Calculated properties

When the reaction C3H9OSi* + H* → C3H10OSi at a full inhibitor layer of (dimethylamino)trimethylsilane (bound by SiMe3(NMe2) + H* → SiC3H9* + C2H7N; 2.3 per nm²) on rutile SnO$_2$(110) bearing 4.7 on-top (terminal) OH and 4.7 bridging OH per square nanometre (cell footprint 1.29 nm²) is calculated with transition-state theory on rev-vdW-DF2//r²SCAN+rVV10 (remark: r2SCAN+rVV10 missed its lab check on layers' densities and losses; no saddle was found; sensitive to the slab's thickness), the log10(net TOF / s⁻¹) at 150 °C, without competing reactions is -6.3, the log10(net TOF / s⁻¹) at 250 °C, without competing reactions is -1.5, the log10(net TOF / s⁻¹) at 350 °C, without competing reactions is 1.8 and the log10(net TOF / s⁻¹) at 450 °C, without competing reactions is 4.1.

We ran r²SCAN+rVV10 on the reaction [C2H5S]* + HfCl4 → Cl* + [C2H5S]HfCl3* at a full inhibitor layer of diethyl sulfide (bound by Et2S → C2H5S* + C2H5*; 2.7 per nm²) on clean W(110) (cell footprint 1.48 nm²) (remark: not checked against measurements; the top may be a constrained point on the way into the layer) and found that its ΔE‡ relative to the separated reactants is -0.40 eV.

We ran transition-state theory on rev-vdW-DF2//r²SCAN+rVV10 on (tert-butylimido)tris(dimethylamido)tantalum adsorbed on a full inhibitor layer of aniline (bound by aniline → C6H6N* + ½ H2; 2.6 per nm²) on bare Mo(110) (1.54 nm² cell) (remark: not checked against measurements; with estimated vibrations) and found that its log10[k$_{des}$,mol (s⁻¹)] at 150 °C is 11.5.

When the reaction O-H* + Ru(cymene)(chd) → O-Ru(cymene)(chd·H)* (Ru(cymene)(chd) = (1,3-cyclohexadiene)(p-cymene)ruthenium) on TiN(111) + 1 ML O (next-layer N sites) + 1/3 ML H (on O) (at a gas pressure of 10 Pa, in a 0.93 nm² simulation cell) is calculated with transition-state theory on optB88-vdW//r²SCAN+rVV10 (remark: r2SCAN+rVV10 missed its lab check on sticking probabilities; a higher saddle may lie on the way; crowded by its periodic images; the product can fall back, so it assumes a further step that takes 1 s), the log10(net TOF / s⁻¹) at 150 °C, without competing reactions is -5.8, the log10(net TOF / s⁻¹) at 250 °C, without competing reactions is -5.5, the log10(net TOF / s⁻¹) at 350 °C, without competing reactions is -7.0 and the log10(net TOF / s⁻¹) at 450 °C, without competing reactions is -8.1.